{"compound": "KNaLi12S7", "space_group": "P-6, No. 174", "method": "r²SCAN+rVV10", "energy above competing phases [meV/atom]": 32, "cohesive energy [eV/atom]": 3.50}
{"compound": "Mo6Be2C7", "space_group": "R3m, No. 160", "method": "r2SCAN", "energy above competing phases [meV/atom]": 8, "cohesive energy [eV/atom]": 6.48, "states at Fermi level [per eV per atom]": 0.17}
{"compound": "Pd2Te", "space_group": "P4/nmm, No. 129", "method": "r2SCAN", "energy above competing phases [meV/atom]": 69, "states at Fermi level [per eV per atom]": 0.53}
{"compound": "half-Heusler MgPdSb", "method": "r2SCAN", "energy above competing phases [meV/atom]": -52, "states at Fermi level [per eV per atom]": 0.40}
{"compound": "LiAl4B3", "space_group": "P-3m1, No. 164", "method": "r2SCAN", "energy above competing phases [meV/atom]": 101, "states at Fermi level [per eV per atom]": 0.27}
{"compound": "MoTc3Al2B4", "space_group": "Amm2", "method": "r2SCAN", "energy above competing phases [meV/atom]": -17, "states at Fermi level [per eV per atom]": 0.29}
{"compound": "YScAu2Si2", "space_group": "P-6m2, No. 187", "method": "r2SCAN", "energy above competing phases [meV/atom]": -2, "states at Fermi level [per eV per atom]": 0.19}
{"compound": "NaOH", "space_group": "Pmn21, No. 31", "method": "r2SCAN", "energy above competing phases [meV/atom]": 45}